Simulation summary

r2SCAN+rVV10 run on AgInSnSe₄ (I4̄) finished: rms displacement at 298 K (Se, c) = 0.127 Å, rms displacement at 298 K (Se, perpendicular to c) = 0.125 Å